Simulation summary

formula, symmetry, system, theory, remark, result
Mg4ZrSnO8, P2/m, "Bi substituting for Mg (site 2 of 2), 25% Bi", SCAN, doubtful, cell spin magnetic moment 0.224 μ_B; maximum spin magnetic moment on a single atom 0.157 μ_B
Sc3Al2N5, Immm, "C incorporated on the N sublattice (next to 4 Al and 2 Sc), dopant: C, 10%", DFT-PBEsol, doubtful, cell spin magnetic moment 0.358 μ_B; maximum spin magnetic moment on a single atom 0.089 μ_B
K5Cl4I, C2/m, "neutral Cl vacancy (site 2 of 2), 30-atom host supercell", DFT (r2SCAN), doubtful, cell spin magnetic moment 1 μ_B
α-cristobalite silicon(IV) oxide, P4_32_12, "neutral Si vacancy, 24-atom host supercell", DFT (LDA), -, cell spin magnetic moment 4 μ_B; maximum spin magnetic moment on a single atom 0.764 μ_B